In2Ga2NSb3 [P3m1] by PET-OMat-S (machine-learned potential) => atomic volume 29 A^3/atom
ordered Ge₀.₅Si₀.₅C [R3m] by rev-vdW-DF2 => lowest ω_opt(Γ) (< 0 if imaginary) 167.5 cm-1
Au3 Co3 Sn2 [Pm], +2% uniaxial deformation along [010] by HSE12s => net magnetization 0.0 μB/atom
carbon dioxide-III [Cmce], at 4 GPa by DFT (LDA) => reciprocal of the direction-averaged inverse hole effective mass 1.931 mₑ
Ni3 Si2 Y1 [P6/mmm] by DFT-PBEsol => atomic volume 14 A^3/atom
Mg2 N4 P1 V1 [Fmm2] by MACE-MPA-0 (machine-learned potential) => G_Hill 63.35 GPa, Young's modulus (Voigt–Reuss–Hill average) 165.8 GPa, maximum phonon frequency at Γ (simulation cell) 737.4 cm-1, Hill-averaged Poisson ratio 0.309, aggregate compressional wave velocity VP 8.250 km/s, transverse elastic wave velocity in the polycrystal 4.338 km/s
Cr1 Fe1 Ga1 Ru1 [F-43m] by DFT-r2SCAN => atomic volume 13 A^3/atom
Ag7 Ga1 [Pmmm] by DFT-PBEsol => density of states within about 0.2 eV of the Fermi energy 0.275 states/eV per atom, G_Hill 24.11 GPa, Young's modulus (Voigt–Reuss–Hill average) 67.57 GPa, Hill-averaged Poisson ratio 0.401, aggregate compressional wave velocity VP 3.756 km/s, transverse elastic wave velocity in the polycrystal 1.526 km/s